Computed values

| Crystal | Case | Functional | Remark | Result |
|---|---|---|---|---|
| IrO(CH2CHCHCH2) adsorbed on Ir(100) | - | rev-vdW-DF2 | some starts fell apart, so it may be short-lived | net Bader charge on the adsorbate -0.51 e; work function change on adsorption (one adsorbate per 1.19 nm²) -0.74 eV; highest harmonic wavenumber of the adsorbate 3015 cm-1 |
| atomic C adsorbed on Al/Cu-terminated η2-CuAl(001) (axes b < c < a) | - | rev-vdW-DF2 | - | net Bader charge on the adsorbate -2.18 e; work function change on adsorption (one adsorbate per 1.23 nm²) 0.16 eV; highest harmonic wavenumber of the adsorbate 519 cm-1 |
| Al(CH3)3 adsorbed on the Rh(211) surface precovered with 5.6 × 10^14 Cl atoms/cm² | surface cell area 1.07 nm² | rev-vdW-DF2 | a bond is so stretched that an adsorbate may be little more than its pieces; an adsorbed state may be short-lived; it may split as it lands | net Bader charge on the adsorbate 1.14 e; work function change on adsorption -0.50 eV; highest harmonic wavenumber of the adsorbate 3057 cm-1 |
| atomic H adsorbed on Ru(10-15) precovered with 1.8 chd per nm² | 1.69 nm² cell, chd: 1,3-cyclohexadiene | rev-vdW-DF2 | - | net Bader charge on the adsorbate -0.28 e; work function change on adsorption 0.01 eV; highest harmonic wavenumber of the adsorbate 1135 cm-1 |
| PH3 adsorbed on bare Au(111) | coverage 0.86 per nm², intact | r2SCAN+rVV10 | the real surface's reconstruction is left out | net Bader charge on the adsorbate 0.35 e; work function change on adsorption -0.83 eV |
| Zr(NMe2)4 adsorbed on bare GaAs(110) | 0.74 intact molecules per nm² | r2SCAN+rVV10 | - | net Bader charge on the adsorbate 0.11 e; vacuum level shift on adsorption -1.35 eV |
| Sn(NMe2)4 adsorbed on bare β-Si3N4(0001) | 0.67 intact molecules per nm² | r2SCAN+rVV10 | the surface is metastable, as it has a lower form | net Bader charge on the adsorbate -0.22 e; vacuum level shift on adsorption -1.62 eV |
| AlH(EtCp) adsorbed on Al-terminated NiAl(100) | - | rev-vdW-DF2 | an adsorbate's ring lies on the surface, and has nearly left its metal; some starts fell apart, so it may be short-lived | net Bader charge on the adsorbate -3.09 e; work function change on adsorption (one adsorbate per 1.0 nm²) -0.13 eV; highest harmonic wavenumber of the adsorbate 2998 cm-1 |
| GeH4 on the bare (0001) facet of hexagonal La2O3 | 0.83 intact molecules per nm² | r2SCAN+rVV10 | - | net Bader charge on the adsorbate -0.01 e; vacuum level shift on adsorption -0.05 eV |
| tris(dimethylamido)(cyclopentadienyl)hafnium on pristine nickel (111) | 1.20 intact molecules per nm² | r2SCAN+rVV10 | partly dissociated, with a bond stretched by over 18% | net Bader charge on the adsorbate -0.08 e; work function change on adsorption -1.66 eV; magnitude of the adsorbate's Hirshfeld spin moment 0.16 μB |
| AlH3 adsorbed on Ta-precovered (17.9 nm⁻²) Al-terminated Al3Ta(110) | surface cell area 1.4 nm² | rev-vdW-DF2 | an adsorbed state may be short-lived | net Bader charge on the adsorbate -0.61 e; work function change on adsorption 0.07 eV; highest harmonic wavenumber of the adsorbate 1348 cm-1 |
| adsorbed atomic H on Al-terminated Al3Ti(110) precovered with 15.0 × 10¹⁴ F atoms/cm² | surface cell area 1.4 nm² | rev-vdW-DF2 | the surface itself rearranges; the layer has a lower arrangement that the search missed; may include a further rebuilding of the surface | net Bader charge on the adsorbate -0.71 e; work function change on adsorption -0.03 eV; highest harmonic wavenumber of the adsorbate 1557 cm-1 |
| SiH3 adsorbed on Co-precovered (5.4 nm⁻²) Si-terminated CoSi2(111) | surface cell area 1.12 nm² | rev-vdW-DF2 | - | net Bader charge on the adsorbate 0.07 e; work function change on adsorption -0.01 eV; highest harmonic wavenumber of the adsorbate 1504 cm-1 |
| CoCp(CO)2 adsorbed on amorphous HfO2 with 6.7 F per nm² | coverage 0.84 per nm², intact | r2SCAN+rVV10 | one small patch, and a learned potential made the glass; the surface is metastable, as it has a lower form | net Bader charge on the adsorbate 0.07 e; vacuum level shift on adsorption -0.89 eV |
| PH3 on α-quartz SiO2(0001) with 9.7 F per nm² | 0.70 intact molecules per nm² | r2SCAN+rVV10 | - | net Bader charge on the adsorbate 0.04 e; vacuum level shift on adsorption -0.19 eV |
| TaF adsorbed on Si-terminated TaSi2(10-12) precovered with 15.7 Si per nm² | 1.53 nm² cell | rev-vdW-DF2 | the layer has a lower arrangement that the search missed; the layer is metastable | net Bader charge on the adsorbate 0.63 e; work function change on adsorption 0.11 eV; highest harmonic wavenumber of the adsorbate 588 cm-1 |
| Al(C2H5)3 at Al-terminated TiAl(110) (γ phase) precovered by 7.3 Br per nm² | surface cell area 1.37 nm² | rev-vdW-DF2 | the surface itself rearranges; the layer has a lower arrangement that the search missed; may include a further rebuilding of the surface | net Bader charge on the adsorbate 0.03 e; work function change on adsorption -0.62 eV; highest harmonic wavenumber of the adsorbate 3018 cm-1 |
| Al(CH3CH(CH2)CH3)3F adsorbed on the Al/Ru-terminated RuAl(110) surface | - | rev-vdW-DF2 | - | net Bader charge on the adsorbate -0.77 e; work function change on adsorption (one adsorbate per 1.77 nm²) -0.28 eV; highest harmonic wavenumber of the adsorbate 3014 cm-1 |
| AsH3 adsorbed on bare GaN(10-10) | coverage 1.01 per nm², intact | r2SCAN+rVV10 | - | net Bader charge on the adsorbate 0.16 e; vacuum level shift on adsorption -0.76 eV |
| ScCp2Cl adsorbed on Al/Sc-terminated Al3Sc(111) precovered with 5.4 C2H5 per nm² | surface cell area 2.03 nm² | rev-vdW-DF2 | - | net Bader charge on the adsorbate -0.02 e; work function change on adsorption 0.22 eV; highest harmonic wavenumber of the adsorbate 3155 cm-1 |
| SiH3 on Si-terminated C54 TiSi2(111) with 15.4 preadsorbed F atoms per nm² | surface cell area 1.36 nm² | rev-vdW-DF2 | the surface itself rearranges; the layer rearranges into a lower form than its reference; the layer has a lower arrangement that the search missed; may include a further rebuilding of the surface | net Bader charge on the adsorbate 0.33 e; work function change on adsorption -0.23 eV; highest harmonic wavenumber of the adsorbate 2198 cm-1 |
| HfCpCl adsorbed on Si-terminated HfSi(210) (axes b < c < a) | - | rev-vdW-DF2 | - | net Bader charge on the adsorbate 0.20 e; work function change on adsorption (one adsorbate per 1.07 nm²) -0.59 eV; highest harmonic wavenumber of the adsorbate 3150 cm-1 |
| SiH3SiH2 adsorbate on the Si termination of Mo3Si(110) with an existing CO adlayer (3.0 CO nm⁻²) | surface cell area 1.35 nm² | rev-vdW-DF2 | an adsorbate has partly split | net Bader charge on the adsorbate -0.37 e; work function change on adsorption -0.21 eV; highest harmonic wavenumber of the adsorbate 2144 cm-1 |
| SiH2I adsorbed on the Si-terminated (011) surface of MnP-type RhSi (axes b < a < c) with 8.2 I per nm² adsorbed beforehand | surface cell area 1.58 nm² | rev-vdW-DF2 | the layer rearranges into a higher form than its reference, and a lower one may exist; an adsorbed state may be short-lived | net Bader charge on the adsorbate 0.16 e; work function change on adsorption 0.06 eV; highest harmonic wavenumber of the adsorbate 2221 cm-1 |